First-principles data

[optB86b-vdW] O4 W1 Zn2 (space group C2/c, #15), In_Zn, 1 of 8 replaced: calculated widest gap near the Fermi level = 1.131 eV, calculated gap between filled and empty levels = 0.000 eV
[vdW-DF-cx] Al1 Ga3 O8 Si1 (space group Cm, #8): calculated widest gap near the Fermi level = 3.143 eV, calculated gap between filled and empty levels = 3.143 eV
[SG4] As2 Bi4 S3 (space group P-3m1, #164), Se_As, 1 of 8 replaced: calculated widest gap near the Fermi level = 0.351 eV, calculated gap between filled and empty levels = 0.000 eV
[r2SCAN+D3(BJ)] Ga4Se3S (space group P-6m2), neutral Ga-on-Se antisite (site 3 of 3), 48-atom cell (remark: doubtful: the moment doesn't fit the electron count, so bands are partly filled on this k-mesh): calculated widest gap near the Fermi level = 0.660 eV, calculated gap between filled and empty levels = 0.000 eV